Simulation summary

| crystal | space group | functional | result |
|---|---|---|---|
| CsCuZrSe3 | Cmcm | r²SCAN+rVV10 | average QTAIM charge of Cs 0.80 e; average QTAIM charge of Cu 0.34 e; average QTAIM charge of Zr 2.03 e; average QTAIM charge of Se -1.06 e |
| Ca2Zn6Sn | P-3m1 | r2SCAN | average QTAIM charge of Ca 1.36 e; average QTAIM charge of Zn -0.31 e; average QTAIM charge of Sn -0.84 e |
| TlIn3S5 | C2/m | r2SCAN | average QTAIM charge of Tl 0.67 e; average QTAIM charge of In 1.43 e; average QTAIM charge of S -0.99 e |
| Pd9CuAg2 | P4/mmm | r2SCAN | average QTAIM charge of Pd -0.07 e; average QTAIM charge of Cu 0.32 e; average QTAIM charge of Ag 0.16 e |